We ran DFT-r2SCAN on tetragonal Dy-Cu-Sn compound Dy2Cu2Sn (#127) and found that its average volume per atom is 20.6 Å³/atom. When the (100) surface of MnNi7 (P4/mmm) is calculated with DFT-r2SCAN, the surface energy per unit area is 2.45 J/m².